First-principles data

According to rev-vdW-DF2, K2CuIrCl6 (space group R-3) has a density of 4.04 g/cm³ and an energy above competing phases of 53 meV/atom.
According to r²SCAN+rVV10, KNa₂BN₂ (space group I4/mmm) has a density of 2.30 g/cm³, an energy above competing phases of -37 meV/atom and a cohesive energy of 3.86 eV/atom.
At the r²SCAN level, BaRu₂B₂ (space group I4/mmm) shows a density of 6.63 g/cm³, a cohesive energy of 5.77 eV/atom and a states at Fermi level of 0.478 per eV per atom.
At the r²SCAN level, ordered W₀.₅Mo₀.₅O₃ (space group Pmn2₁) shows a density of 6.02 g/cm³, an energy above competing phases of 55 meV/atom and a cohesive energy of 5.97 eV/atom.
According to r²SCAN, Pd₄S (space group P4̄2₁c) has a density of 10.21 g/cm³, an energy above competing phases of -2 meV/atom, a cohesive energy of 4.09 eV/atom and a states at Fermi level of 0.49 per eV per atom. In experiments on it, the density is 10.27 g/cm³ (single crystal, 298 K).
At the PBE level, CsPtGa (space group P4/nmm) shows a density of 5.81 g/cm³, a cohesive energy of 3.33 eV/atom and a states at Fermi level of 0.24 per eV per atom.
According to r²SCAN, TiNbPd₈ (space group Amm2) has a density of 10.95 g/cm³, an energy above competing phases of 6 meV/atom, a cohesive energy of 4.86 eV/atom and a states at Fermi level of 0.47 per eV per atom.
At the r²SCAN level, Li₂InGaS₄ (space group P2₁) shows a density of 3.16 g/cm³, an energy above competing phases of 3 meV/atom and a cohesive energy of 3.69 eV/atom.
At the r²SCAN level, stishovite (SiO2) (space group P42/mnm) shows a density of 4.27 g/cm³, an energy above competing phases of 143 meV/atom and a cohesive energy of 6.33 eV/atom. As measured, it has a density of 4.28 g/cm³ (stishovite, 298 K, crystallographic) and a cohesive energy of 1809.7 kJ/mol (stishovite, 298 K, enthalpy of atomisation from thermochemical data).
According to r²SCAN+rVV10, Li₂Ce₄N₄Se₃ (space group R3m) has a density of 6.16 g/cm³, an energy above competing phases of 31 meV/atom and a cohesive energy of 5.47 eV/atom.
According to r²SCAN, V3W2Si3 (space group P63/mcm) has a density of 8.72 g/cm³, an energy above competing phases of 183 meV/atom, a cohesive energy of 5.79 eV/atom and a states at Fermi level of 0.51 per eV per atom.
According to r²SCAN, B2 IrGa has a density of 15.69 g/cm³, a cohesive energy of 5.41 eV/atom and a states at Fermi level of 0.26 per eV per atom.
According to r²SCAN, MgRh6P4 (space group P-6m2) has a density of 8.42 g/cm³, an energy above competing phases of 32 meV/atom, a cohesive energy of 5.16 eV/atom and a states at Fermi level of 0.40 per eV per atom.
At the r²SCAN level, Os (space group P63/mmc) (no spin) shows a density of 22.54 g/cm³, a cohesive energy of 8.12 eV/atom and a states at Fermi level of 0.58 per eV per atom. In the lab, Os (P63/mmc) shows a cohesive energy of 788.3 kJ/mol (enthalpy of atomisation). In the lab, Os (hcp, P63/mmc) shows a density of 22.48 g/cm³ (298 K).
At the r²SCAN level, OsPt₃B (space group R3̄m) shows a density of 19.58 g/cm³, an energy above competing phases of 116 meV/atom, a cohesive energy of 6.34 eV/atom and a states at Fermi level of 1.18 per eV per atom.
At the r²SCAN level, Na₂ThP₂ (space group P6₃/mmc) shows a density of 4.61 g/cm³, an energy above competing phases of 122 meV/atom and a cohesive energy of 3.90 eV/atom.